First-principles data

MoHfGaAlO$_{8}$ (Cm), -2.4% biaxial strain in the (010) plane; PET-MAD-S 1.6 (machine-learned potential); energy relative to the unstrained cell: 15.48 meV/atom; mean in-plane stress, positive in tension: -8.748 GPa
rhombohedral barium titanate, -2% biaxial strain in the (0001) plane; revPBE; energy relative to the unstrained cell: 9.587 meV/atom; mean in-plane stress, positive in tension: -5.620 GPa